DFT results

crystal	space group	theory	result
gamma-Nb4N3	I4/mmm, tetragonal	r²SCAN	r2SCAN resistivity of a square wire of width 8 nm at 300 K, including any spin-orbit correction 45.8 micro-ohm cm; Drude relaxation time at 300 K (r2SCAN, with any spin-orbit correction) 4.5 fs; electron-phonon resistivity at 77 K in the Ziman approximation 5.25 micro-ohm cm; r2SCAN plasma energy including any spin-orbit correction 5.51 eV; (1/ρ)(dρ/dT) of the phonon-limited resistivity at 300 K in r2SCAN with any SOC correction 0.382 % per K; resistivity anisotropy ρ_max/ρ_min (r2SCAN, with any spin-orbit correction) 1.30
andalusite-type Al2GeO5	-	r²SCAN	crystal density 3.79 g/cc; decomposition energy (negative if stable) 22 meV atom⁻¹; cohesive energy of the solid 5.90 eV/atom